Measurements on BeO (P63mc) at ambient pressure find a thermal conductivity of 272 W/(m K) (ceramic, 300 K, 2% porosity). Measurements on BeO (bromellite, P63mc) at ambient pressure find a thermal conductivity of 370 W/(m K) (in the basal plane).
Task: estimate the r²SCAN result for beta-beryllium oxide (P = 5 GPa).
Answer: min. optical phonon freq. at Γ (imag. as negative) 180.2 cm⁻¹, average lattice thermal conductivity at 300 K 226.0 W/(m·K), κ$_{L}$ (⊥ c, 300 K) 177.6 W/(m·K), κ$_{L}$,c(300 K) 322.9 W/(m·K) and average κ$_{L}$ at 300 K (isotopically pure) 228.3 W/(m·K)

Task: estimate the LDA result for LiSrP (space group P-6m2).
Answer: min. optical phonon freq. at Γ (imag. as negative) 134.8 cm⁻¹

Task: estimate the LDA result for AgSi (space group No. 71) (remark: doubtful: it includes the strain energy of another functional's geometry).
Answer: enthalpy of formation 0.23 eV per atom

Task: estimate the r²SCAN result for antiperovskite Sr$_{3}$PbO (-1% isotropic strain within the (110) plane).
Answer: calculated VBM–CBM gap 0.00 eV

Q: What does BEEF-vdW give for V2Ni3 (space group I4/mmm)?
A: The density of states within about 0.2 eV of the Fermi energy is 1.088 states/eV per atom, the polycrystalline shear modulus in the Voigt-Reuss-Hill approximation is 71.31 GPa, the isotropic Young's modulus in the Voigt–Reuss–Hill (VRH) scheme is 190.7 GPa, the elastic stiffness coefficient c$_{11}$ is 335.0 GPa, the elastic stiffness coefficient c$_{12}$ is 87.61 GPa and the elastic stiffness coefficient c$_{13}$ is 157.4 GPa.

Task: estimate the r²SCAN result for HfThCl$_{8}$ (space group No. 119) (+1% isotropic strain within the (110) plane).
Answer: lattice constant a 8.241 Å, c 7.526 Å, mass density 4.512 g/cc, mean nearest-neighbour (NN) spacing 2.597 Å, minimum first-shell coordination distance d$_{min}$ of Hf 2.505 Å and longest center-to-vertex distance in the Hf coordination polyhedron 2.783 Å

Q: What does LDA give for RuNi$_{2}$Cu (space group No. 187) (-0.5% isotropic strain within the (11$\bar{2}$0) plane)?
A: The density of states within about 0.2 eV of the Fermi energy is 1.045 states/eV per atom and the average Fermi velocity is 3.257 10⁵ m/s.

Q: What does HSE06 give for Cd2STe (space group Pmn21) (at 1.5 GPa)?
A: The calculated VBM–CBM gap is 1.28 eV.